Calculated properties

## orthorhombic BaPb₂MnSe₄ [#63]
r²SCAN+rVV10 results
mean Bader charge (Ba): 1.47 e
mean Bader charge (Pb): 0.97 e
mean Bader charge (Mn): 1.06 e
mean Bader charge (Se): -1.12 e

## monoclinic Ba₂Ti₄O₉F₂ [#12]
r²SCAN shifted to the HSE06 gap results
refractive index at 589 nm (perpendicular to the ab plane): 2.13
refractive index at 589 nm (along b): 2.14
refractive index at 589 nm (along a): 2.20

## hexagonal ScAgGa [#187]
r²SCAN results
net moment: 0.09 μB/atom

## orthorhombic Ti₄TaCo [#65]
r²SCAN results
plasma frequency: 3.34 eV
rms Fermi velocity: 2.66 ×10⁵ m/s
resistivity times mean free path: 12.8 ×10⁻¹⁶ Ω m²
lowest plasma frequency: 2.86 eV
highest plasma frequency: 3.94 eV
resistivity times mean free path along best axis: 9.41 ×10⁻¹⁶ Ω m²

## monoclinic K₃Cu₂CrCl₉ [#12]
r²SCAN+U results
states at the Fermi level per eV per atom of its element (Cu 3d): 0.25
states at the Fermi level per eV per atom of its element (Cr 3d): 0.005
states at the Fermi level per eV per atom of its element (Cl 3p): 0.033

## rhombohedral Li₅H₄F [#166]
r²SCAN results
electron density of states mass: 1.3 m_e
effective density of conduction states at 300 K: 3.8e+19 per cm³
distance to the next conduction band: 1.24 eV
hole mass: 1.2 m_e
hole density of states mass: 4.9 m_e
effective density of valence states at 300 K: 2.7e+20 per cm³

## orthorhombic Eu₂CdAs₂ [#36]
r²SCAN+rVV10 results
plasma frequency: 0.62 eV
rms Fermi velocity: 2.35 ×10⁵ m/s
resistivity times mean free path: 343 ×10⁻¹⁶ Ω m²
lowest plasma frequency: 0.34 eV
highest plasma frequency: 0.95 eV
resistivity times mean free path along best axis: 165 ×10⁻¹⁶ Ω m²

## tetragonal LaPd₄Sb₂ [#136]
r²SCAN results
states at the Fermi level per eV per atom of its element (La 5d): 0.54
states at the Fermi level per eV per atom of its element (La 4f): 0.096
states at the Fermi level per eV per atom of its element (Pd 4d): 0.38
states at the Fermi level per eV per atom of its element (Sb 5s): 0.035
states at the Fermi level per eV per atom of its element (Sb 5p): 0.55

## monoclinic ZnVMoO₄ [#15]
r²SCAN+U shifted to the HSE06 gap results
refractive index at long wavelengths: 2.19
electronic permittivity: 4.79
refractive index at 589 nm: 2.30
birefringence at long wavelengths: 0.094
birefringence at 589 nm: 0.146
onset of direct absorption at 1 per μm: 2.44 eV

## orthorhombic RaCoO₂Br [#63]
r²SCAN+U results
energy above hull: 13 meV/atom
density: 5.60 g/cm³
formation energy with spin-orbit coupling: -1.962 eV/atom

## tetragonal BaCd₂F₇ [#139]
HSE results
computed band gap: 0.00 eV

## monoclinic C₁₂H₁₀Mn₂N₄O₁₀ [#14]
HSE results
computed band gap: 3.16 eV

## orthorhombic Sc₅AsSe₄ [#71]
r²SCAN results
resistivity times mean free path along worst axis: 14.1 ×10⁻¹⁶ Ω m²

## orthorhombic BaY₅Ag₆ [#65]
r²SCAN results
energy of formation: -0.25 eV/atom

## Sr2SeBr2 [R-3m]
r²SCAN+rVV10 results
field gradient Vzz (Br): -1.89 ×10²¹ V/m²
field gradient's asymmetry (Br): 0.00
quadrupole coupling size (Br): 14.1 MHz
highest NQR line (Br): 7.06 MHz

## orthorhombic ScFe₂In [#51]
r²SCAN results
elastic constant (C44): 57.7 GPa
elastic constant (C55): 43.0 GPa
elastic constant (C66): 80.5 GPa